Calculated properties

Compound  Symmetry  Theory  Result  measured
LiGaSi2N4  Pc  r²SCAN  m*_DOS,e 0.38 m₀; lightest principal electron mass 0.31 m₀; largest principal value of the conduction-band effective mass tensor 0.45 m₀; energy of the next band above the CBM at the same k-point, relative to the CBM 1.44 eV; density of states effective mass of holes m_dh 4.08 m₀; minimum eigenvalue of the hole effective-mass tensor 1.08 m₀  -
Pb2Si5N8  Pmn21  r²SCAN  m*_DOS,e 1.09 m₀; lightest principal electron mass 0.35 m₀; largest principal value of the conduction-band effective mass tensor 2.40 m₀; energy of the next band above the CBM at the same k-point, relative to the CBM 0.42 eV; density of states effective mass of holes m_dh 4.12 m₀; minimum eigenvalue of the hole effective-mass tensor 2.18 m₀  -
InSCl  Pmmn  r2SCAN+rVV10  m*_DOS,e 0.41 m₀; lightest principal electron mass 0.33 m₀; largest principal value of the conduction-band effective mass tensor 0.60 m₀; energy of the next band above the CBM at the same k-point, relative to the CBM 0.08 eV; density of states effective mass of holes m_dh 2.28 m₀; minimum eigenvalue of the hole effective-mass tensor 0.35 m₀  -
Cs2Tl2V2O7  P3m1  r²SCAN  m*_DOS,e 8.24 m₀; lightest principal electron mass 4.56 m₀; largest principal value of the conduction-band effective mass tensor 11.04 m₀; energy of the next band above the CBM at the same k-point, relative to the CBM 0.00 eV; density of states effective mass of holes m_dh 6.65 m₀; minimum eigenvalue of the hole effective-mass tensor 3.08 m₀  -
In4N2S3  C2/m  r2SCAN+rVV10  m*_DOS,e 0.12 m₀; lightest principal electron mass 0.12 m₀; largest principal value of the conduction-band effective mass tensor 0.14 m₀; energy of the next band above the CBM at the same k-point, relative to the CBM 2.21 eV; density of states effective mass of holes m_dh 3.84 m₀; minimum eigenvalue of the hole effective-mass tensor 0.46 m₀  -
Na2ThSb2  P-3m1  r2SCAN+rVV10  m*_DOS,e 3.08 m₀; lightest principal electron mass 0.60 m₀; largest principal value of the conduction-band effective mass tensor 1.31 m₀; energy of the next band above the CBM at the same k-point, relative to the CBM 0.89 eV; density of states effective mass of holes m_dh 3.74 m₀; minimum eigenvalue of the hole effective-mass tensor 0.66 m₀  -
Sr3In2P4  Pnnm  r2SCAN+rVV10  m*_DOS,e 0.20 m₀; lightest principal electron mass 0.15 m₀; largest principal value of the conduction-band effective mass tensor 0.36 m₀; energy of the next band above the CBM at the same k-point, relative to the CBM 0.15 eV; density of states effective mass of holes m_dh 0.71 m₀; minimum eigenvalue of the hole effective-mass tensor 0.25 m₀  -
SrMnAsF  P4/nmm  r²SCAN  m*_DOS,e 5.30 m₀; lightest principal electron mass 1.83 m₀; largest principal value of the conduction-band effective mass tensor 21.04 m₀; energy of the next band above the CBM at the same k-point, relative to the CBM 0.00 eV; density of states effective mass of holes m_dh 3.47 m₀; minimum eigenvalue of the hole effective-mass tensor 0.44 m₀  -
Si3P2  P21/m  r²SCAN  m*_DOS,e 0.77 m₀; lightest principal electron mass 0.24 m₀; largest principal value of the conduction-band effective mass tensor 1.39 m₀; energy of the next band above the CBM at the same k-point, relative to the CBM 0.38 eV; density of states effective mass of holes m_dh 1.80 m₀; minimum eigenvalue of the hole effective-mass tensor 0.43 m₀  -
Mg2SnO4  Pbam  r²SCAN  m*_DOS,e 0.33 m₀; lightest principal electron mass 0.31 m₀; largest principal value of the conduction-band effective mass tensor 0.39 m₀; energy of the next band above the CBM at the same k-point, relative to the CBM 2.16 eV; density of states effective mass of holes m_dh 2.47 m₀; minimum eigenvalue of the hole effective-mass tensor 1.10 m₀  -
Rb2AgInBr6  Fm-3m  r2SCAN+rVV10  m*_DOS,e 0.21 m₀; lightest principal electron mass 0.21 m₀; largest principal value of the conduction-band effective mass tensor 0.21 m₀; energy of the next band above the CBM at the same k-point, relative to the CBM 3.72 eV; density of states effective mass of holes m_dh 3.87 m₀; minimum eigenvalue of the hole effective-mass tensor 0.62 m₀  -
CaMgTe2  R-3m  r2SCAN+rVV10  m*_DOS,e 1.08 m₀; lightest principal electron mass 0.25 m₀; largest principal value of the conduction-band effective mass tensor 0.54 m₀; energy of the next band above the CBM at the same k-point, relative to the CBM 0.12 eV; density of states effective mass of holes m_dh 0.72 m₀; minimum eigenvalue of the hole effective-mass tensor 0.31 m₀  -
beta-CuI  P-3m1  r2SCAN+rVV10  m*_DOS,e 0.25 m₀; lightest principal electron mass 0.18 m₀; largest principal value of the conduction-band effective mass tensor 0.31 m₀; energy of the next band above the CBM at the same k-point, relative to the CBM 1.42 eV; density of states effective mass of holes m_dh 3.87 m₀; minimum eigenvalue of the hole effective-mass tensor 2.00 m₀  CuI (F-43m): electron mass 0.33 m_e; CuI (γ, F-43m): hole mass 1.4 m_e
Se2S  P3m1  r²SCAN  m*_DOS,e 0.14 m₀; lightest principal electron mass 0.11 m₀; largest principal value of the conduction-band effective mass tensor 0.28 m₀; energy of the next band above the CBM at the same k-point, relative to the CBM 0.57 eV; density of states effective mass of holes m_dh 1.84 m₀; minimum eigenvalue of the hole effective-mass tensor 0.35 m₀  -
stannite-type Cu2CdSnS4  -  r²SCAN  m*_DOS,e 0.09 m₀; lightest principal electron mass 0.08 m₀; largest principal value of the conduction-band effective mass tensor 0.11 m₀; energy of the next band above the CBM at the same k-point, relative to the CBM 1.99 eV; density of states effective mass of holes m_dh 1.75 m₀; minimum eigenvalue of the hole effective-mass tensor 0.86 m₀  -
Sn2SeCl2  P-3m1  r2SCAN+rVV10  m*_DOS,e 0.77 m₀; lightest principal electron mass 0.25 m₀; largest principal value of the conduction-band effective mass tensor 22.56 m₀; energy of the next band above the CBM at the same k-point, relative to the CBM 1.42 eV; density of states effective mass of holes m_dh 0.68 m₀; minimum eigenvalue of the hole effective-mass tensor 0.61 m₀  -
In3SBr7  P3m1  r2SCAN+rVV10  m*_DOS,e 0.31 m₀; lightest principal electron mass 0.29 m₀; largest principal value of the conduction-band effective mass tensor 0.40 m₀; energy of the next band above the CBM at the same k-point, relative to the CBM 0.44 eV; density of states effective mass of holes m_dh 13.15 m₀; minimum eigenvalue of the hole effective-mass tensor 2.71 m₀  -
Pb2TeO5  C2/c  r²SCAN  m*_DOS,e 0.79 m₀; lightest principal electron mass 0.41 m₀; largest principal value of the conduction-band effective mass tensor 0.75 m₀; energy of the next band above the CBM at the same k-point, relative to the CBM 0.72 eV; density of states effective mass of holes m_dh 3.09 m₀; minimum eigenvalue of the hole effective-mass tensor 1.06 m₀  -
Li3BiS3  Pmn21  r2SCAN+rVV10  m*_DOS,e 1.01 m₀; lightest principal electron mass 0.18 m₀; energy of the next band above the CBM at the same k-point, relative to the CBM 0.17 eV; density of states effective mass of holes m_dh 1.21 m₀; minimum eigenvalue of the hole effective-mass tensor 0.30 m₀; hole effective mass in the heaviest direction 28.2 m₀  -
MgCd2As2  P-3m1  r2SCAN+rVV10  m*_DOS,e 0.68 m₀; lightest principal electron mass 0.17 m₀; largest principal value of the conduction-band effective mass tensor 0.19 m₀; energy of the next band above the CBM at the same k-point, relative to the CBM 1.72 eV; density of states effective mass of holes m_dh 1.52 m₀; minimum eigenvalue of the hole effective-mass tensor 0.37 m₀  -
ZrTe2Br2  C2/m  r2SCAN+rVV10  m*_DOS,e 1.20 m₀; lightest principal electron mass 0.12 m₀; largest principal value of the conduction-band effective mass tensor 2.73 m₀; energy of the next band above the CBM at the same k-point, relative to the CBM 0.67 eV; density of states effective mass of holes m_dh 2.76 m₀; minimum eigenvalue of the hole effective-mass tensor 0.44 m₀  -
Sn2TeBr2  R-3m  r²SCAN  m*_DOS,e 0.36 m₀; lightest principal electron mass 0.20 m₀; largest principal value of the conduction-band effective mass tensor 1.69 m₀; energy of the next band above the CBM at the same k-point, relative to the CBM 0.70 eV; density of states effective mass of holes m_dh 0.55 m₀; minimum eigenvalue of the hole effective-mass tensor 0.52 m₀  -
PbTiO3  Amm2  r²SCAN  m*_DOS,e 1.07 m₀; lightest principal electron mass 0.64 m₀; largest principal value of the conduction-band effective mass tensor 1.67 m₀; energy of the next band above the CBM at the same k-point, relative to the CBM 0.52 eV; density of states effective mass of holes m_dh 0.58 m₀; minimum eigenvalue of the hole effective-mass tensor 0.31 m₀  -
rhombohedral Al4C3  -  r2SCAN+rVV10  m*_DOS,e 0.97 m₀; lightest principal electron mass 0.28 m₀; largest principal value of the conduction-band effective mass tensor 1.08 m₀; energy of the next band above the CBM at the same k-point, relative to the CBM 1.61 eV; density of states effective mass of holes m_dh 3.98 m₀; minimum eigenvalue of the hole effective-mass tensor 1.37 m₀  -
Hg2AsCl  Pmma  r2SCAN+D4  m*_DOS,e 0.15 m₀; smallest vertical gap to the next band up among states near the conduction band edge 1.06 eV; lightest principal electron mass 0.05 m₀; largest principal value of the conduction-band effective mass tensor 0.30 m₀; energy of the next band above the CBM at the same k-point, relative to the CBM 1.16 eV; density of states effective mass of holes m_dh 0.67 m₀  -
ordered MnSe0.5S0.5  R-3m  r2SCAN+rVV10  m*_DOS,e 3.44 m₀; lightest principal electron mass 1.19 m₀; largest principal value of the conduction-band effective mass tensor 2.63 m₀; energy of the next band above the CBM at the same k-point, relative to the CBM 0.63 eV; density of states effective mass of holes m_dh 0.82 m₀; minimum eigenvalue of the hole effective-mass tensor 0.31 m₀  -
GaTeI  Pnma  r2SCAN+D4  m*_DOS,e 0.85 m₀; smallest vertical gap to the next band up among states near the conduction band edge 0.00 eV; lightest principal electron mass 0.20 m₀; largest principal value of the conduction-band effective mass tensor 1.30 m₀; energy of the next band above the CBM at the same k-point, relative to the CBM 0.08 eV; density of states effective mass of holes m_dh 1.75 m₀  -
defect chalcopyrite CdAl2Te4  I-4  r2SCAN+rVV10  m*_DOS,e 0.46 m₀; lightest principal electron mass 0.23 m₀; largest principal value of the conduction-band effective mass tensor 0.58 m₀; energy of the next band above the CBM at the same k-point, relative to the CBM 0.43 eV; density of states effective mass of holes m_dh 2.06 m₀; minimum eigenvalue of the hole effective-mass tensor 0.75 m₀  -
YAl3C3  P63/mmc  r2SCAN+rVV10  m*_DOS,e 0.85 m₀; lightest principal electron mass 0.26 m₀; largest principal value of the conduction-band effective mass tensor 0.60 m₀; energy of the next band above the CBM at the same k-point, relative to the CBM 0.36 eV; density of states effective mass of holes m_dh 0.53 m₀; minimum eigenvalue of the hole effective-mass tensor 0.16 m₀  -
ordered CrSeI0.5Cl0.5  Pmm2  r2SCAN+rVV10  m*_DOS,e 2.41 m₀; lightest principal electron mass 0.21 m₀; largest principal value of the conduction-band effective mass tensor 14.97 m₀; energy of the next band above the CBM at the same k-point, relative to the CBM 0.27 eV; density of states effective mass of holes m_dh 0.68 m₀; minimum eigenvalue of the hole effective-mass tensor 0.26 m₀  -
TlSbS2  R-3m  r²SCAN  m*_DOS,e 0.468 m₀; lightest principal electron mass 0.192 m₀; largest principal value of the conduction-band effective mass tensor 0.209 m₀; energy of the next band above the CBM at the same k-point, relative to the CBM 1.31 eV; density of states effective mass of holes m_dh 0.283 m₀; minimum eigenvalue of the hole effective-mass tensor 0.272 m₀  -
RbTlBi2S4  R-3m  r²SCAN  m*_DOS,e 0.35 m₀; lightest principal electron mass 0.19 m₀; largest principal value of the conduction-band effective mass tensor 1.86 m₀; energy of the next band above the CBM at the same k-point, relative to the CBM 0.49 eV; density of states effective mass of holes m_dh 1.80 m₀; minimum eigenvalue of the hole effective-mass tensor 0.95 m₀  -